DFT results

An O atom (neighbours Zn at 1.92 Å (which has 4 O), Ga at 1.94 Å (4 O), Zn at 1.96 Å (4 O); 2.64 Å from the defect) at an O vacancy holding one H (charge -1; as H on metal; the missing O was bonded to 2 Ga and 1 Zn; nearest metals Ga at 1.9 Å, Zn at 2.1 Å, Ga at 2.7 Å, Ga at 3.1 Å and Zn at 3.4 Å) in InGaZnO₄ in the amorphous state was studied in DFT-r2SCAN (remark: such values missed their lab check; a learned potential made the glass; it may ionize in a larger cell; metals trap two of the electrons, and in HSE06 such forms are almost never as stable as charge +1; the sign means little, as η is near 1), where its ¹⁷O C_Q equals -3.24 MHz and its ηQ equals 0.97.